DFT results

Task: estimate the ωB97M-V/SMD//B3LYP-D4 with 12 explicit outer waters plus a DLPNO-CCSD(T) correction found without them result for the aqueous half-reaction [SbOF2(OH)3]²⁻ + 2 H⁺ + 2 e⁻ ⇌ [SbF2(OH)3]²⁻ + H2O (remark: the method's mean absolute error on like measurements is 0.09 V; a species often fell apart among outer waters).
Answer: standard electrode potential vs SHE 0.39 V

Task: estimate the PBEsol ΔSCF on r²SCAN geometries result for $\mathrm{Si_{Ge}}$–$\mathrm{N_{Ge}}$ in Ge (at the measured lattice, charge -1, atom: Si with 1 N at 1.77 Å and 3 Ge at 2.40 to 2.50 Å, part of the defect) (remark: such values missed their lab check; one k-point can split like atoms by about 0.3 eV; the frozen core may make Si's shifts 10 to 20% too large).
Answer: Si 2p core-level binding energy shift relative to substitutional Si on the Ge site in charge state 0 0.39 eV

Task: estimate the rev-vdW-DF2 result for MoF$_{5}$* → MoF$_{4}$* + F* on the Si-terminated tetragonal MoSi$_{2}$(112) surface (remark: further bonds break past the saddle).
Answer: r(Mo···F) of the scissile bond in the transition structure 2.96 Å, magnitude of the imaginary vibrational wavenumber at the saddle point, slab kept rigid 45 cm⁻¹, net adsorbate charge at the transition state from Bader analysis -2.00 e and zero-point energy contribution to the forward activation barrier -0.01 eV

Q: What does r²SCAN+rVV10 give for a short-circuited SrRuO$_{3}$/PbTiO$_{3}$/SrRuO$_{3}$ (001) capacitor with a tetragonal P4mm film and SrO-terminated electrodes (17 cation planes thick, ending in TiO2, cubic perovskite SrRuO3 strained to fit the film, abrupt single-domain model, with Al in place of all the outermost cations at its top interface, polarized toward the top interface, reached by spontaneous reversal from the opposite polarity, at the interface that the polarization points toward) (remark: not checked against measurements; the film reconstructed here)?
A: The Al(film)–Sr(electrode) contacts per unit interface area is 26.6 per nm², the d$_{min}$(Al_film–Sr_electrode) is 3.29 Å, the average Al(film)–Sr(electrode) bond length is 3.29 Å, the Pb(film)–Sr(electrode) contacts per unit interface area is 6.6 per nm², the d$_{min}$(Pb_film–Sr_electrode) is 3.48 Å and the average Pb(film)–Sr(electrode) bond length is 3.48 Å.